DFT results

SnSrTi2O6 (space group Amm2) / PBEsol / density 5.452 g/cc / nearest-neighbor distance averaged over all atoms 1.974 Å / cell parameter a 7.747 Å / lattice parameter b 5.537 Å / unit-cell edge length c 5.652 Å / average Sn-site bond length (12 nearest neighbors) 2.812 Å
CrB (space group Cmcm), -2% uniaxial strain along [010] / r2SCAN (remark: without LO-TO splitting) / top zone-centre optical mode 836 cm^-1
Al2 As1 P1 (space group #160), ε_biax = -1% in the (0001) plane / LDA / electron effective mass 0.32 m_0
Mo1 N2 V1 (space group #194), fixed CrMoN2 cell / LAK / density of states N(E) averaged over approximately EF ± 0.2 eV 0.264 states/eV per atom
antiperovskite Mn3GaC / PBEsol / net magnetization 0.8 Bohr magnetons per atom; vs experimental value: saturation moment per atom 0.852 μB (cubic perovskite, ferromagnetic cubic phase)
In2Al5BN8 (space group P3m1) / MACE-MPA-0 (machine-learned potential) / enthalpy of formation -0.8 eV/atom
C5 Si3 W2 (space group #119), ε_biax = -1% in the (001) plane / PBEsol (remark: doubtful: the average over energy may be far from the value at the Fermi level itself, and can even change the other way) / density of states N(E) averaged over approximately EF ± 0.2 eV 0.343 states/eV per atom
Mo1 Ru1 Si1 (space group #216) / PBEsol / C44 100.0 GPa / polycrystalline Poisson's ratio ν (Hill average) 0.343 / longitudinal wave velocity of the polycrystalline aggregate 6.551 km s⁻¹ / transverse elastic wave velocity in the polycrystal 3.204 km s⁻¹ / ΘD (elastic) 426.3 K
WC-type vanadium mononitride / PBE / enthalpy of formation -1.2 eV/atom; vs experimental value: VN (Fm-3m): formation enthalpy -52 kcal/mol (298 K)
CuPt-ordered In2PAs (space group #160), under uniaxial strain of +1% in the [0001] direction / LDA / lowest zone-centre optic mode frequency (negative when imaginary) 47.74 cm^-1
K1 Rb1 S3 (space group #36), under uniaxial strain of -1.5% in the [001] direction / LDA / strain-induced change in total energy 0.482 meV per atom / applied uniaxial stress (σ > 0 for tension) -0.413 GPa
cubic double perovskite MgSr2TeO6 / r2SCAN / V/N 12 Å^3/atom
ScInBi2O6 (space group R3), +6.75% shear strain between [0001] and [11-20] / LDA (remark: doubtful) / hole effective mass (harmonic mean over directions) 3.220 m_0
Sn3SiGe4 (space group P3m1) / PBEsol / V/N 27 Å^3/atom
SnGeSi4N8 (space group Pm), -1.5% uniaxial strain along [001] / SevenNet-0 (machine-learned potential) / V/N 12 Å^3/atom
CuAu-ordered Ga2PAs, ε_biax = +1% in the (001) plane / PET-OMAD-S (machine-learned potential) / V/N 22 Å^3/atom
Cr1 Te3 Zn2 (space group #44) / WC / density of states N(E) averaged over approximately EF ± 0.2 eV 0.419 states/eV per atom / spin polarisation near the Fermi level 100 % / largest single-site spin moment (m_max) 3.386 Bohr magnetons
SrPbGe2O6 (space group P4/mmm), +1.5% uniaxial strain along [001] / PBE / density of states N(E) averaged over approximately EF ± 0.2 eV 0.013 states/eV per atom
Cu2 O4 Si1 (space group #141), ε_biax = +1.6% in the (001) plane / PBE / density of states N(E) averaged over approximately EF ± 0.4 eV 0.200 states/eV per atom / spin polarisation near the Fermi level -7.27 % / largest single-site spin moment (m_max) 0.589 Bohr magnetons / strain-induced change in total energy 4.466 meV per atom / mean in-plane stress (negative in compression) 3.771 GPa
Ag5 Cr2 Ni5 O12 (space group #5) / PBE+U / largest single-site spin moment (m_max) 2.970 Bohr magnetons
Bi4 S3 Te3 (space group #160), ε_biax = +0.5% in the (0001) plane / PBE+D3(BJ) (remark: doubtful: the gap is so narrow that the bands may be inverted) / hole effective mass (harmonic mean over directions) 0.478 m_0
Al1 In5 Sb6 (space group #8) / MACE-MPA-0 (machine-learned potential) / V/N 35 Å^3/atom
Ag2 Ni1 Ru1 (space group #160), fixed RuNiCu2 cell / PBE / nearest-neighbor distance averaged over all atoms 2.482 Å / average Ag-site bond length (12 nearest neighbors) 2.634 Å
Ge3 S5 Se1 (space group #156) / HSE06 / computed bandgap 0.3 eV